Calculated properties

[dielectric-dependent range-separated hybrid r2SCAN] vanadium on W's site in free-standing monolayer WSe2 (2H) under 2% biaxial tension: most stable charge with Fermi level in mid gap = -1 e, highest stable charge = 1 e, lowest stable charge = -1 e
[r2SCAN-D4//ωB97X-D3(BJ)] gas-phase dissociative electron attachment e⁻ + MoCp(OH)2 → Mo(OH)2⁻ + Cp (remark: not checked against measurements; a ground state's spin is unsure): thermochemical threshold energy at 0 K = 2.79 eV
[transition-state theory on optB88-vdW//r2SCAN+rVV10] a-Si₃N₄ surface bearing 4.3 NH₂ groups and 4.3 NH groups per nm², reaction [C5H7O2]* + Mo(MeCp)(CO)2(NO) → [C5H7O2]Mo(MeCp)(CO)(NO)* + CO (Mo(MeCp)(CO)2(NO) = dicarbonyl(methylcyclopentadienyl)(nitrosyl)molybdenum) at a full inhibitor layer of acetylacetone (enol) (bound by Hacac + NH2* → C5H7O2* + NH3; 3.4 per nm²), 1.16 nm² cell, gas at 10 Pa (remark: not checked against measurements; from a constrained structure, not a true saddle; its edge-sharing tetrahedra may be unusually reactive; one patch of a glass that a learned potential made; the slab has a lower form; with estimated vibrations): Arrhenius activation energy of the reaction from the adsorbed state (250 °C) = 1.60 eV, log10 of the rate constant of the reaction from the adsorbed state in s⁻¹ (250 °C) = -3.1, log10 of the reverse rate constant in s⁻¹ (250 °C) = 7.3, log10 of the reaction probability per collision (250 °C) = -14.2
[r2SCAN on r2SCAN+rVV10 geometries] amorphous sp²-bonded BN, one He atom, at one cell's bottleneck, in a ring of 7 B and 7 N atoms, centred 2.01 Å from the nearest atom of the undisturbed glass, closest contact He to N 2.16 Å (remark: not checked against measurements; the glass is a bond-switching model): barrier to permeation (highest point of the easiest path through the glass, relative to the free gas) = 1.10 eV, barrier to diffusion (highest point of the easiest path through the glass, relative to the lowest site) = 1.11 eV